Calculated properties

Task: estimate the transition-state theory on r2SCAN+rVV10 result for the reaction O-Ni(acac)* + H2S → O-Ni(SH)* + Hacac (co-reactant's ligand exchange; following O-H* + Ni(acac)2 → O-Ni(acac)* + Hacac; the grafted Ni is bonded to one O and one OH of the surface) on SiO₂(101) surface (α-cristobalite) bearing 4.9 OH/nm² as single silanols (1.63 nm² surface cell) (remark: this method missed its lab check on barriers; the products lie above the transition state).
Answer: log10 of the rate constant of crossing the barrier in s⁻¹ (from the adsorbed state, 300 °C) 9.5 and log10 of the rate constant of crossing the barrier in s⁻¹ (from the adsorbed state, 400 °C) 9.9